DFT results

| Compound | Symmetry | Theory | Result |
|---|---|---|---|
| Cs2PaO4 | No. 139 | DFT-r2SCAN | electrons per atom (filled shells, O 2p) 4.7; band centre from the Fermi level (filled shells, O 2p) -1.73 eV |
| Rb2GdYS4 | No. 164 | r2SCAN+rVV10 | electrons per atom (filled shells, S 3p) 4.9; band centre from the valence band top (filled shells, S 3p) -1.33 eV |